Q: What does RPBE on r2SCAN+rVV10 geometries give for the short-circuited W(110)/Pca2_1-Hf0.5Zr0.5O2(001)/W(110) heterostructure (8 cation planes thick, ordered alloy, bcc W strained to fit the film, abrupt single-domain model, polarization counted from cubic fluorite, with Mg in place of all the outermost cations and 1 O removed for each outermost cation at its top interface) (remark: not checked against measurements)?
A: The change in mean electron barrier of both interfaces on polarization reversal (Pup − P_down) is -0.29 eV and the [E(P↑) − E(P↓)]/A is -0.10 J/m2.